When Fe diffusion via vacancies in IrAl (Pm3̄m) (replacing iridium, with an iridium-site vacancy as its partner) is calculated with r2SCAN, the net Bader charge of the Fe atom in the transition state is -1.36 e, the Fe magnetic moment at the saddle point is 1.16 Bohr magnetons, the transition-state relaxation volume is -1.3 Å³, the closest Fe-Al contact in the saddle-point configuration is 2.24 angstrom and the closest Fe-Ir contact in the saddle-point configuration is 2.91 angstrom.
We ran r2SCAN on Fe diffusion via vacancies in MoC (P6̄m2) (replacing molybdenum, with a molybdenum-site vacancy as its partner) and found that its net Bader charge of the Fe atom in the transition state is 0.88 e, its Fe magnetic moment at the saddle point is 2.27 Bohr magnetons, its transition-state relaxation volume is -2.3 Å³, its closest Fe-C contact in the saddle-point configuration is 2.17 angstrom and its closest Fe-Mo contact in the saddle-point configuration is 2.80 angstrom.
When Fe diffusion via vacancies in W₂C (P3̄1m) (replacing tungsten, with a tungsten-site vacancy as its partner) is calculated with r2SCAN, the Q_Bader(Fe), lowest-energy state is 0.66 e, the local magnetic moment on Fe in the most stable configuration is 2.50 Bohr magnetons, the ground-state relaxation volume is -6.8 Å³ and the minimum Fe-C distance in the ground state is 1.99 angstrom.
When Fe at the N position (Fe(N)) in Ti₂CN (I4₁/amd) (ordered phase of the alloy) is calculated with r2SCAN, the Bader charge on Fe is -0.63 e, the Fe site moment, m(Fe) is 0 Bohr magnetons, the relaxation volume is 10.7 Å³, the shortest Fe-Ti interatomic distance is 2.05 angstrom, the shortest Fe-C interatomic distance is 2.15 angstrom and the shortest Fe-N interatomic distance is 2.32 angstrom.